Calculated properties

compound; symmetry; system; theory; remark; result
AgTlTe; #62; (010) face, 9.9 Å thick film; DFT-PBE; doubtful: the cells may differ in a second way, such as a distortion that only some of them made, so their differences needn't come from the stated change; ionization potential 4.73 eV
Sr2TiRuO6; #123; -; r2SCAN+rVV10; -; net magnetic moment 0.09 μB per atom
PbSn2SSe2; P-3m1; -; DFT-PBE; -; volume 28.2 Å³ per atom
Mo2S3Se; P-3m1; Cl substituting for S (site 1 of 3), 1 in 18; PET-OMat-S+D3(BJ) (machine-learned potential); -; substitution energy 0.45 eV
wurtzite ZnO; P63mc; neutral H interstitial, 36-atom cell, O-rich; MACE-MPA-0 (machine-learned potential); -; formation energy 0.72 eV
ordered Hg0.5Zn0.5Se; #156; (11-20) face, 4.1 Å thick film; DFT-PBEsol; -; electron affinity 3.82 eV
ScAg2Al; #225; (110) face, 9.2 Å thick film; DFT-PBE; doubtful: it includes the strain energy of another functional's geometry; surface energy 1.14 J/m²
MgNi2O3; #164; (10-10) face, 5.1 Å thick film; PW91; -; net magnetic moment 0.30 μB per atom
Bi2FeAlO6; R3; Ru substituting for Fe, 1 in 4; DFT (r2SCAN); "not the ground state; doubtful: the moment doesn't fit the electron count, so bands are partly filled on this k-mesh"; "net spin moment of the cell 14.84 μB; largest spin moment on one atom 4.066 μB"
CSi3; #6; Al_Si (site 9 of 9), 1 in every 18 substituted; MACE-MPA-0 (machine-learned potential); -; substitution energy -0.32 eV
ordered Sc0.5In0.5N; #166; V_Sc⁰, 28-atom simulation cell; DFT (r2SCAN); doubtful: the moment doesn't fit the electron count, so bands are partly filled on this k-mesh; "net spin moment of the cell 2.71 μB; largest spin moment on one atom 0.276 μB"
BaSi; Cmcm; (001) surface, 22.5 Å film; DFT (LDA); -; density of states at the Fermi level 0.321 states/eV per atom